Computed values

At the HISS level, the (11-20) surface of BaSr2Ca4 (P3m1) (10.0 Å film) shows a density of states N(E) averaged over approximately E$_{F}$ ± 0.2 eV of 1.074 states/eV per atom.
According to vdW-DF2, Cd replacing Mg ($\mathrm{Cd_{Mg}}$) in cubic Mg$_{2}$Sc$_{6}$CO (Fm$\bar{3}$m, no. 225) (1 in 6) has a ΔE$_{sub}$ of -0.6 eV.
According to SevenNet-0 (machine-learned potential), a neutral molybdenum vacancy defect (site 2 of 2) in orthorhombic WTiMo2Se8 (Pmm2, no. 25) (relative to the pure elements, supercell of 24 atoms) (remark: doubtful: it includes the strain energy of another functional's geometry) has a defect formation enthalpy ΔH$_{f}$ of 3.5 eV.
According to HSE, the (10$\bar{1}$0) surface plane of hexagonal Zr$_{6}$PdSe$_{2}$ (P$\bar{6}$2m, no. 189) (12.9 Å film) (remark: doubtful: it includes the strain energy of another functional's geometry) has a surface energy of 1.3 J/m^2.
According to OFR2, Ru replacing Ir ($\mathrm{Ru_{Ir}}$) in tetragonal Ir$_{4}$InSe$_{8}$ (I$\bar{4}$m2, no. 119) (1 in 8) (remark: doubtful: it includes the strain energy of another functional's geometry) has a ΔE$_{sub}$ of 0.2 eV.
At the PET-OMat-S (machine-learned potential) level, Bi replacing Fe ($\mathrm{Bi_{Fe}}$) (next to 8 Fe) in cubic Fe$_{11}$Si$_{5}$ (Pm$\bar{3}$m, no. 221) (1 in 22) shows a ΔE$_{sub}$ of 4.1 eV.
At the HSEsol level, monoclinic HfNb$_{5}$C$_{4}$ (C2/m, no. 12) shows a calculated electronic band gap of 0.0 eV.
According to LAK, a neutral O monovacancy ($\mathrm{V_{O}}$) (site 3 of 4) in triclinic KSO$_{4}$ (P$\bar{1}$, no. 2) (24-atom cell, from the pure elements) (remark: doubtful: it includes the strain energy of another functional's geometry) has a defect formation enthalpy ΔH$_{f}$ of 2.5 eV.
According to HSE12, the (11$\bar{2}$0) surface plane of hexagonal TiVMo$_{2}$N$_{4}$ (P$\bar{6}$m2, no. 187) (5.6 Å film) (remark: doubtful: it includes the strain energy of another functional's geometry) has a surface energy of 2.7 J/m^2.
At the r²SCAN level, Si replacing C ($\mathrm{Si_{C}}$) in tetragonal MgScZr$_{2}$C (P4/mmm, no. 123) (1 in 6) shows a unit-cell parameter a of 4.679 Å, a unit cell dimension c of 4.639 Å, an avg. dopant–NN distance (6 neighbors) of 2.512 Å and a relative change in mean atomic volume of 4.635 %.
According to HISS, the (100) surface plane of monoclinic BaPt$_{2}$GeBi (P2$_{1}$/m, no. 11) (9.5 Å film) (remark: doubtful: it includes the strain energy of another functional's geometry) has a surface energy of 0.7 J/m^2.
According to HSE, the (100) surface plane of orthorhombic Mg$_{2}$TaN$_{3}$ (Cmc2$_{1}$, no. 36) (15.2 Å film) has an average nearest-neighbour interatomic distance of 1.959 Å, a vertical distance between the film's topmost and bottommost nuclei of 13.23 Å and a closest atom–atom distance of 1.878 Å.